Calculated properties

Crystal, Space group, System, Functional, Mean atomic volume [Å^3/atom]
ZrNiGeAs, "P4/nmm, no. 129", under an applied pressure of 4 GPa, MACE-MPA-0 (machine-learned potential), 15.9